First-principles data

Task: estimate the DFT-r2SCAN result for O3 Sr1 Ta1 (space group Imma).
Answer: Ta 5d orbital occupancy per atom 2.9, tantalum 5d band centre (filled states only, Fermi level at zero) -6.01 eV, O 2p orbital occupancy per atom 5.1 and oxygen 2p band centre (filled states only, Fermi level at zero) -6.90 eV

Task: estimate the DFT-r2SCAN result for Au1 Cu1 Rh1 Y1 (space group Pmmm).
Answer: Au 5d orbital occupancy per atom 9.6 and gold 5d band centre (filled states only, Fermi level at zero) -5.49 eV

Task: estimate the DFT-r2SCAN result for double perovskite Sr2YNbO6.
Answer: Y 4d orbital occupancy per atom 1.2, occupied Y 4d band centre relative to the VBM -2.11 eV, Nb 4d orbital occupancy per atom 2.5, occupied Nb 4d band centre relative to the VBM -3.09 eV, O 2p orbital occupancy per atom 5.0 and occupied O 2p band centre relative to the VBM -1.49 eV

Q: What does DFT-r2SCAN give for Ba3 In2 Sn2 (space group C2/m)?
A: The Ba 5p orbital occupancy per atom is 6.0, the barium 5p band centre (filled states only, Fermi level at zero) is -14.08 eV, the In 5s orbital occupancy per atom is 1.3, the indium 5s band centre (filled states only, Fermi level at zero) is -5.63 eV, the In 5p orbital occupancy per atom is 2.6 and the indium 5p band centre (filled states only, Fermi level at zero) is -2.05 eV.

Task: estimate the DFT-r2SCAN result for Fe1 K1 Rh1 S3 (space group P21/m).
Answer: S 3p orbital occupancy per atom 4.7 and occupied S 3p band centre relative to the VBM -3.96 eV

Task: estimate the DFT-r2SCAN result for PdPt14Ge (space group Cmmm).
Answer: Ge 4p orbital occupancy per atom 2.6 and germanium 4p band centre (filled states only, Fermi level at zero) -4.94 eV

Task: estimate the DFT-r2SCAN result for La5As2O10Br (space group C2/m).
Answer: As 4p orbital occupancy per atom 1.8, occupied As 4p band centre relative to the VBM -3.71 eV, O 2p orbital occupancy per atom 4.8, occupied O 2p band centre relative to the VBM -2.27 eV, Br 4p orbital occupancy per atom 5.4 and occupied Br 4p band centre relative to the VBM -2.02 eV

Task: estimate the r2SCAN+U result for Ca2 Fe5 Mn3 O24 Sr6 (space group P2).
Answer: Mn 3d orbital occupancy per atom 4.8, manganese 3d band centre (filled states only, Fermi level at zero) -4.14 eV, Fe 3d orbital occupancy per atom 5.6, iron 3d band centre (filled states only, Fermi level at zero) -5.93 eV, O 2p orbital occupancy per atom 5.1 and oxygen 2p band centre (filled states only, Fermi level at zero) -2.54 eV

Q: What does DFT-r2SCAN give for cuspidine-type Pr4Ga2O9?
A: The O 2p orbital occupancy per atom is 4.9 and the occupied O 2p band centre relative to the VBM is -1.38 eV.

Task: estimate the DFT-r2SCAN result for Tb3Ni6Al2 (space group Im-3m).
Answer: Tb 5d orbital occupancy per atom 2.3, terbium 5d band centre (filled states only, Fermi level at zero) -2.48 eV, Ni 3d orbital occupancy per atom 8.9, nickel 3d band centre (filled states only, Fermi level at zero) -2.07 eV, Al 3p orbital occupancy per atom 2.4 and aluminum 3p band centre (filled states only, Fermi level at zero) -3.17 eV

Q: What does DFT-r2SCAN give for Co3SnTe5 (space group P2/m)?
A: The Co 3d orbital occupancy per atom is 8.0, the cobalt 3d band centre (filled states only, Fermi level at zero) is -1.93 eV, the Sn 5s orbital occupancy per atom is 1.7, the tin 5s band centre (filled states only, Fermi level at zero) is -7.10 eV, the Sn 5p orbital occupancy per atom is 2.5 and the tin 5p band centre (filled states only, Fermi level at zero) is -3.08 eV.

Task: estimate the r2SCAN+rVV10 result for Bi4 Sn2 Sr3 (space group C2/c).
Answer: Bi 6p orbital occupancy per atom 3.9 and bismuth 6p band centre (filled states only, Fermi level at zero) -2.11 eV

Q: What does DFT-r2SCAN give for Ag1 In1 Sr2 (space group P21/m)?
A: The Ag 4d orbital occupancy per atom is 9.9, the silver 4d band centre (filled states only, Fermi level at zero) is -4.88 eV, the In 5s orbital occupancy per atom is 1.6, the indium 5s band centre (filled states only, Fermi level at zero) is -5.29 eV, the In 5p orbital occupancy per atom is 3.4 and the indium 5p band centre (filled states only, Fermi level at zero) is -1.12 eV.

Q: What does r2SCAN+U give for Cs1 Fe1 Mo2 O8 (space group P-3m1)?
A: The Cs 5p orbital occupancy per atom is 6.0, the occupied Cs 5p band centre relative to the VBM is -5.47 eV, the Fe 3d orbital occupancy per atom is 5.5, the occupied Fe 3d band centre relative to the VBM is -5.41 eV, the Mo 4d orbital occupancy per atom is 3.4 and the occupied Mo 4d band centre relative to the VBM is -3.41 eV.

Q: What does DFT-r2SCAN give for Ge3 Hf1 Ir4 La2 (space group P-4m2)?
A: The Ir 5d orbital occupancy per atom is 8.0, the iridium 5d band centre (filled states only, Fermi level at zero) is -3.04 eV, the Ge 4s orbital occupancy per atom is 1.3, the germanium 4s band centre (filled states only, Fermi level at zero) is -9.54 eV, the Ge 4p orbital occupancy per atom is 2.8 and the germanium 4p band centre (filled states only, Fermi level at zero) is -3.92 eV.

Q: What does r2SCAN+U give for Br2 Cr4 O7 Si2 (space group Pc)?
A: The Br 4p orbital occupancy per atom is 5.5 and the occupied Br 4p band centre relative to the VBM is -3.27 eV.

Task: estimate the r2SCAN+rVV10 result for Cu1 Pt1 Sr2 (space group R3m).
Answer: Pt 5d orbital occupancy per atom 9.5, platinum 5d band centre (filled states only, Fermi level at zero) -3.12 eV, Cu 3d orbital occupancy per atom 9.8 and copper 3d band centre (filled states only, Fermi level at zero) -2.85 eV

Task: estimate the DFT-r2SCAN result for Ir1 Ni2 Zn8 (space group Cmmm).
Answer: Ni 3d orbital occupancy per atom 9.1, nickel 3d band centre (filled states only, Fermi level at zero) -1.77 eV, Ir 5d orbital occupancy per atom 8.7, iridium 5d band centre (filled states only, Fermi level at zero) -2.58 eV, Zn 3d orbital occupancy per atom 10 and zinc 3d band centre (filled states only, Fermi level at zero) -7.46 eV

Task: estimate the r2SCAN+rVV10 result for Cu1 Te3 Y4 (space group Cmmm).
Answer: Te 5p orbital occupancy per atom 4.5 and tellurium 5p band centre (filled states only, Fermi level at zero) -4.04 eV

Task: estimate the r2SCAN+rVV10 result for C4H2N2O2STl2 (space group P21/c).
Answer: O 2p orbital occupancy per atom 4.7, occupied O 2p band centre relative to the VBM -3.68 eV, N 2p orbital occupancy per atom 3.7, occupied N 2p band centre relative to the VBM -5.67 eV, H 1s orbital occupancy per atom 0.6 and occupied H 1s band centre relative to the VBM -7.41 eV

Task: estimate the DFT-r2SCAN result for Mg4PdSb (space group C2/c).
Answer: Pd 4d orbital occupancy per atom 9.7, palladium 4d band centre (filled states only, Fermi level at zero) -3.57 eV, Sb 5s orbital occupancy per atom 1.9, antimony 5s band centre (filled states only, Fermi level at zero) -9.85 eV, Sb 5p orbital occupancy per atom 4.8 and antimony 5p band centre (filled states only, Fermi level at zero) -3.22 eV

Q: What does r2SCAN+rVV10 give for C13H19N3O5 (space group P21)?
A: The N 2p orbital occupancy per atom is 3.6 and the occupied N 2p band centre relative to the VBM is -6.99 eV.

Q: What does DFT-r2SCAN give for Cr4 Cu1 Se8 (space group F-43m)?
A: The Cu 3d orbital occupancy per atom is 9.6, the copper 3d band centre (filled states only, Fermi level at zero) is -2.34 eV, the Cr 3d orbital occupancy per atom is 4.8, the chromium 3d band centre (filled states only, Fermi level at zero) is -1.94 eV, the Se 4p orbital occupancy per atom is 4.5 and the selenium 4p band centre (filled states only, Fermi level at zero) is -2.69 eV.

Task: estimate the r2SCAN+rVV10 result for C15H12O7 (space group P-1).
Answer: C 2p orbital occupancy per atom 2.6, occupied C 2p band centre relative to the VBM -5.43 eV, H 1s orbital occupancy per atom 0.7, occupied H 1s band centre relative to the VBM -5.89 eV, O 2p orbital occupancy per atom 4.5 and occupied O 2p band centre relative to the VBM -4.32 eV

Q: What does r2SCAN+rVV10 give for As2 Cd1 Ge1 K1 (space group P-1)?
A: The K 3p orbital occupancy per atom is 6.0, the occupied K 3p band centre relative to the VBM is -14.40 eV, the Cd 4d orbital occupancy per atom is 10, the occupied Cd 4d band centre relative to the VBM is -8.62 eV, the Ge 4s orbital occupancy per atom is 1.3 and the occupied Ge 4s band centre relative to the VBM is -8.93 eV.

Task: estimate the DFT-r2SCAN result for Ag1 S3 Sb1 Sr1 (space group P21/m).
Answer: Ag 4d orbital occupancy per atom 9.8, occupied Ag 4d band centre relative to the VBM -3.66 eV, Sb 5s orbital occupancy per atom 1.9, occupied Sb 5s band centre relative to the VBM -8.33 eV, Sb 5p orbital occupancy per atom 2.3 and S 3p orbital occupancy per atom 4.9

Q: What does DFT-r2SCAN give for Al1 Ga2 Ge2 Ir1 Sc3 (space group Amm2)?
A: The Sc 3d orbital occupancy per atom is 1.9, the scandium 3d band centre (filled states only, Fermi level at zero) is -2.53 eV, the Ir 5d orbital occupancy per atom is 8.1, the iridium 5d band centre (filled states only, Fermi level at zero) is -3.47 eV, the Ga 4s orbital occupancy per atom is 1.1 and the gallium 4s band centre (filled states only, Fermi level at zero) is -7.67 eV.

Q: What does DFT-r2SCAN give for P1 Pd1 Sm1 (space group P63/mmc)?
A: The Sm 5d orbital occupancy per atom is 2.0, the samarium 5d band centre (filled states only, Fermi level at zero) is -3.29 eV, the Pd 4d orbital occupancy per atom is 9.2, the palladium 4d band centre (filled states only, Fermi level at zero) is -3.95 eV, the P 3p orbital occupancy per atom is 3.9 and the phosphorus 3p band centre (filled states only, Fermi level at zero) is -3.75 eV.

Q: What does DFT-r2SCAN give for Pd1 Pt1 Sr5 (space group P21/m)?
A: The Pd 4d orbital occupancy per atom is 9.7, the palladium 4d band centre (filled states only, Fermi level at zero) is -2.68 eV, the Pt 5d orbital occupancy per atom is 9.6 and the platinum 5d band centre (filled states only, Fermi level at zero) is -2.87 eV.

Q: What does r2SCAN+rVV10 give for C7H5CaNO5 (space group P21/c)?
A: The C 2p orbital occupancy per atom is 2.5, the occupied C 2p band centre relative to the VBM is -4.82 eV, the O 2p orbital occupancy per atom is 4.8, the occupied O 2p band centre relative to the VBM is -2.66 eV, the N 2p orbital occupancy per atom is 3.6 and the occupied N 2p band centre relative to the VBM is -3.40 eV.

Q: What does r2SCAN+rVV10 give for Ba1 Bi2 Mg2 (space group Fddd)?
A: The Ba 5p orbital occupancy per atom is 6.0, the occupied Ba 5p band centre relative to the VBM is -14.13 eV, the Bi 6s orbital occupancy per atom is 1.8, the occupied Bi 6s band centre relative to the VBM is -10.46 eV, the Bi 6p orbital occupancy per atom is 4.9 and the occupied Bi 6p band centre relative to the VBM is -1.86 eV.

Task: estimate the r2SCAN+rVV10 result for Al1 Te4 Zn2 (space group P-42m).
Answer: Zn 3d orbital occupancy per atom 10, zinc 3d band centre (filled states only, Fermi level at zero) -6.73 eV, Al 3p orbital occupancy per atom 1.9, Te 5s orbital occupancy per atom 1.8, tellurium 5s band centre (filled states only, Fermi level at zero) -10.80 eV and Te 5p orbital occupancy per atom 4.7